Simulation summary

clean Ge(001)-(2×1) surface, reaction SiCl4(g) → SiCl3* + Cl* (dissociative adsorption; the two halves go to neighbouring atoms of two dimers in one row) at whichever two nearby dimer atoms give the lowest path (bare Ge and bare Ge), lateral cell area of 2.56 nm²
functional: transition-state theory on HSE06-D3(BJ)//r²SCAN+rVV10
remark: r2SCAN+rVV10 missed its lab check on barriers; a lower path may exist
log₁₀ of the rate of crossing the barrier from the gas, per free site, in s⁻¹, at p = 1 Torr and T = 300 °C: 2.7
log₁₀ of the rate of crossing the barrier from the gas, per free site, in s⁻¹, at p = 1 Torr and T = 400 °C: 2.6
log₁₀ of the rate of crossing the barrier from the gas, per free site, in s⁻¹, at p = 1 Torr and T = 500 °C: 2.5
log10(k/s⁻¹) from the adsorbed state at 300 °C: 8.5
log10(k/s⁻¹) from the adsorbed state at 400 °C: 9.0
log10(k/s⁻¹) from the adsorbed state at 500 °C: 9.4

amorphous SiO2 with an areal fluorine density of 4.1 atoms/nm², etch step (*O)2SiF2 + CH3F(g) → (*O)SiF3 + *OCH3 (CH3F breaking the Si-O back bond; once the site has reacted with 1 HF), cleavage of the 1.60 Å bond of the Si initially coordinated by F at 1.56 and 1.57 Å and O at 1.60 and 1.60 Å, cell area 1.45 nm²
functional: transition-state theory on HSE06-D3(BJ)//r²SCAN+rVV10 with a ωB97M-V cluster correction
remark: r2SCAN+rVV10 missed its lab check on barriers; one patch of a glass that a learned potential made; one site of one small amorphous model; the surface is metastable, as it has a lower form
base-10 logarithm of the reaction rate in s⁻¹ per unoccupied site, starting from the gaseous reactant at 1 Torr and 25 °C: -36.3
base-10 logarithm of the reaction rate in s⁻¹ per unoccupied site, starting from the gaseous reactant at 1 Torr and 250 °C: -20.0
base-10 logarithm of the reaction rate in s⁻¹ per unoccupied site, starting from the gaseous reactant at 1 Torr and 600 °C: -11.1
log10(k/s⁻¹) for barrier crossing from the adsorbed state at 25 °C: -30.0
log10(k/s⁻¹) for barrier crossing from the adsorbed state at 250 °C: -12.1
log10(k/s⁻¹) for barrier crossing from the adsorbed state at 600 °C: -2.5